- F_O defect in amorphous InGaZnO4, at an O site originally bonded to In at 2.06 Å, Zn at 2.16 Å, In at 2.21 Å, In at 2.24 Å: HISS (remark: a learned potential made the glass; not checked against measurements; one site in one model; includes a lasting rearrangement of the glass) (+/−) thermodynamic transition level below the conduction band edge -1.07 eV